Computed values

r2SCAN predicts that Sn_Si at the C-core 90° Shockley partial in the basal plane of SiC [P6_3mc, #186] (4H polytype, Burgers vector 1/3⟨1-100⟩, line along ⟨11-20⟩, glide plane (0001), core structure: glide set, with the single-period reconstruction, one defect per 12.3 Å of line) has a distance between Sn and its closest neighboring atom at the core, charge 0 of 2.10 Å, a Löwdin charge on Sn at the dislocation core in charge state 0 of 1.09 e, a distance of the lowest-energy site from the dislocation core centre, charge state 0 of 3.1 Å and an excess Voronoi volume, in the undecorated dislocation core, of the lowest-energy site for defect charge 0 of 6.3 %. r2SCAN predicts that Sn_Zn at the perfect basal screw dislocation in ZnO [P6_3mc, #186] (Burgers vector 1/3⟨11-20⟩, line along ⟨11-20⟩, core structure: shuffle set, in the middle of a six-membered ring, one defect per 12.9 Å of line) has a d_min(Sn–X) in bulk, X = any neighboring atom, charge state +2 of 1.97 Å and a q_Löwdin(Sn), bulk, defect charge +2 of 1.56 e.